LDA + Landauer transport run on Mn at the Σ5 (210)[001] symmetric tilt grain boundary in fcc Cu, substituting for Cu, 3.5 solute atoms per nm² (remark: the same calculation in r2SCAN missed its lab check on pure metals' clean boundaries; what a magnetic solute adds depends strongly on the functional; may not be converged) finished: specific resistance for spin-up electrons = 0.351 fΩ m², spin-down specific resistance = 0.854 fΩ m²